[HSE06-D3(BJ)//r2SCAN+rVV10 with a CCSD(T) cluster correction] H-terminated Si(110) except at the reaction site, reaction PH2C(CH3)3(g) → PHC(CH3)3* + H* (dissociative adsorption) at two bonded surface atoms (bare Si and bare Si), A = 1.25 nm² per surface cell (remark: r2SCAN+rVV10 missed its lab check on barriers): activation barrier (from the adsorbed state) = 0.95 eV, transition-state energy (relative to the separated reactants) = -0.60 eV, reverse barrier = 1.59 eV